DFT results

crystal  space group  theory  mixing energy relative to ZrAl3 and HfAl3 in the I4/mmm structure [meV/atom]
Hf3ZrAl12  Amm2, #38  r2SCAN  0.199